Computed values

HSE06 predicts that Cd2Si2Sb3As (C2) has a bulk modulus B_0 of 56 GPa.
r2SCAN predicts that the (100) surface of Sr2IrCuO6 (I4/m) (5.3 Å film) (remark: not the ground state) has a mean nearest-neighbour (NN) spacing of 1.951 Å, a distance between the top and bottom atomic planes of the slab of 5.396 Å and a separation of the closest pair of atoms of 1.748 Å.
HISS+SOC predicts that a (11-20) slab of PtB (platinum monoboride) (P-3m1, trigonal) (9.2 Å film) has a calculated energy gap of 0.0 eV.
PET-OMat-S (machine-learned potential) predicts that CoNi3Cu2 (P4mm, tetragonal) has a V/N of 11 Å³/atom.